DFT results

Compound  Space group  System  Theory  Remark  Result  measured
YPdIn5  P4/mmm  -  DFT (r2SCAN)  -  formation energy -0.51 eV per atom  -
Ca2Ta2O7  Fd-3m  -  derived from a search for surface states (r2SCAN)  a learned potential puts a cut that couldn't be used 0.17 J/m² lower  share of the crystal's semilocal gap that the face keeps 24 %  -
monoclinic GaLa  C2/m, No. 12  -  r2SCAN+rVV10  -  volume 25.9 Å³ per atom  -
hexagonal Ti4GaN3  P6_3/mmc, No. 194  (10-10) slab  DFT (r2SCAN)  -  surface energy 1.97 J/m²  -
monoclinic In3Rh7  P2_1/m, No. 11  -  DFT (r2SCAN)  -  density 11.42 g/cm³; energy above competing phases 90 meV/atom; cohesive energy 4.75 eV/atom; states at Fermi level 0.77 per eV per atom  -
orthorhombic Y2Mo3O12 (yttrium molybdate)  Pba2, No. 32  (010) slab  DFT (r2SCAN)  -  surface energy 0.67 J/m²  -
tetragonal In2CuLiS4  I-4, No. 82  -  DFT (r2SCAN)  no self-trapped carrier was found  hole self-trapping energy 0.00 eV  -
monoclinic Ti5N4  C2/m, No. 12  -  DFT (r2SCAN)  -  density 5.20 g/cm³; cohesive energy 6.53 eV/atom; states at Fermi level 0.50 per eV per atom  -
orthorhombic Rh14Ca5B10  Fmmm, No. 69  (111) slab  DFT (r2SCAN)  -  surface energy 1.94 J/m²  -
TlLa3O6  Ia-3  -  hybrid DFT (HSE06)  -  calculated band gap 2.39 eV  -
monoclinic CdCu2GeTe3Se  Cm, No. 8  nickel atom occupying a copper lattice site  the study of a defect (r2SCAN+rVV10, against HSE06's band edges)  -  defect's formation energy in mid-gap, under the growth that favours it 0.80 eV  -
cubic TaTl3Te4  I-43m, No. 217  -  r2SCAN+rVV10  -  net magnetic moment 0.00 μB per atom  -
orthorhombic RuV5  Cmmm, No. 65  -  DFT (r2SCAN)  -  density 7.49 g/cm³; energy above competing phases 1 meV/atom; cohesive energy 5.20 eV/atom; states at Fermi level 0.92 per eV per atom  -
triclinic ordered Mg0.875Cd0.125VO2  P-1, No. 2  -  hybrid DFT (HSE06)  -  net magnetic moment 0.00 μB per atom  -
Sr3Ni2Ga3  Cmcm  -  DFT (r2SCAN)  -  shear modulus 19 GPa; Young's modulus 50 GPa  -
orthorhombic CdBa2Sb2  Cmc2_1, No. 36  (001) slab  r2SCAN+rVV10  may be polar  surface energy 0.62 J/m²  -
cubic Co2Y2O7  Fd-3m, No. 227  (100) slab  DFT (r2SCAN)  -  surface energy 1.90 J/m²  -
hcp zirconium  -  -  DFT (r2SCAN)  -  shear modulus 41 GPa; Young's modulus 108 GPa  shear modulus = 35 GPa (hcp), Young's modulus = 96.5 GPa (297 K, crystal bar)
MgRu5Ga6  Immm  (100) surface  DFT (r2SCAN)  -  surface energy 1.56 J/m²  -
monoclinic RuNi3Ge4  Pm, No. 6  -  DFT (r2SCAN)  -  density 8.62 g/cm³; energy above competing phases 18 meV/atom; cohesive energy 4.74 eV/atom; states at Fermi level 0.25 per eV per atom  -
rhombohedral Dy3Se2  R-3m, No. 166  (01-12) slab  r2SCAN+rVV10  -  surface energy 1.11 J/m²  -
monoclinic TcW8Al7O32  Cm, No. 8  -  r2SCAN+U  the magnetic order is undecided  net magnetic moment 0.04 μB per atom  -
rhombohedral SnZr15Y16O56  R-3m, No. 166  -  hybrid DFT (HSE06)  -  calculated band gap with spin-orbit coupling 4.48 eV  -
orthorhombic In3Pd2Mg  Cmcm, No. 63  (100) slab  DFT (r2SCAN)  -  surface energy 1.04 J/m²  -
monoclinic ordered CdGeAs0.5P1.5  C2, No. 5  selenium interstitial  the study of a defect (r2SCAN, against HSE06's band edges)  -  defect's formation energy in mid-gap, under the growth that favours it 2.87 eV; interstitial's formation energy in mid-gap, from its element 1.75 eV  -
tetragonal Zn15CrGe16P32  I-4, No. 82  -  hybrid DFT (HSE06)  the magnetic order is undecided  largest atomic moment 3.29 μB; magnetisation 0.04 T  -
InAlBi2  I-42d  -  DFT (r2SCAN)  -  net magnetic moment 0.00 μB per atom  -
tetragonal BiIn2La  P4/mmm, No. 123  -  DFT (r2SCAN)  -  net magnetic moment 0.00 μB per atom  -
Ba4SrSn11O16  Pm  -  r2SCANh  -  net magnetic moment 0.00 μB per atom  -
tetragonal Nb4BaO6  P4/mmm, No. 123  -  DFT (r2SCAN)  -  density 6.96 g/cm³; energy above competing phases -3 meV/atom; cohesive energy 6.74 eV/atom; states at Fermi level 0.21 per eV per atom  -
ScNi3Zn9  C2/m  (001) surface, no spin  DFT (r2SCAN)  -  surface energy 1.32 J/m²  -
cubic Ru2ScSb  Fm-3m, No. 225  (111) slab  DFT (r2SCAN)  -  work function 3.01 eV  -